When interstitial S in RuSi in Pm-3m (most stable site, S next to 2 Si and 4 Ru, S taken from S2 gas) is calculated with r2SCAN (remark: not checked against measurements; the small cell strains the interstitial, raising its energy), the heat of solution without zero-point correction is 6.10 eV and the ZPE-corrected solution energy is 6.16 eV. When MoO2Cl2 adsorbed on a full inhibitor layer of HCOOH (bound by HCOOH + OH* → CHO2* + H2O; 4.5 per nm²) on amorphous Al2O3 film surface with an areal OH density of 7.2/nm² (1.11 nm² cell, gas at 10 Pa) is calculated with transition-state theory on ωB97M-V//r²SCAN+rVV10 (remark: not checked against measurements; one patch of a glass that a learned potential made; the slab has a lower form; with estimated vibrations), the lg θeq for molecular adsorption at 400 °C, with no reactions considered is -5.7. We ran rev-vdW-DF2 on the reaction cyclo[C(CH2CH3)CH2CH2CHCH]* → EtCpH* + H* on Ir(211) (EtCpH: 1-ethylcyclopentadiene) (remark: not checked against measurements) and found that its ΔrE for separately adsorbed species is -0.79 eV. We ran rev-vdW-DF2 on a stack of two identically oriented WSe2 monolayers gliding from the AbA BcB to the AbA CaC arrangement (under a vertical pressure of 0.5 GPa, sites lettered from the bottom, anions in capitals) (remark: not checked against measurements; sensitive to the choice of valence shells) and found that its interlayer sliding barrier is 19.77 meV per unit cell, its sliding barrier per area ΔE/A is 2.098 meV Å⁻² and its critical shear stress for interlayer sliding is 556 MPa.